DFT results

| formula | space group | system | theory | remark | smallest-magnitude principal value of the ²⁷Al hyperfine tensor [MHz] | principal ²⁷Al hyperfine coupling of second-largest magnitude [MHz] | principal ²⁷Al hyperfine coupling of largest magnitude [MHz] |
|---|---|---|---|---|---|---|---|
| wurtzite AlN | P63mc | Sb on N's site, charge +3, spin 3/2, about C3v symmetry, nucleus: Al with 3 N at 1.82 to 1.83 Å and 1 Sb at 2.55 Å, 2.55 Å from the atom with the most spin, mean of 3 alike | DFT-HSE06 | the ground state is unsure; the isotropic part lacks core polarization | 2.19 | -10.3 | -10.3 |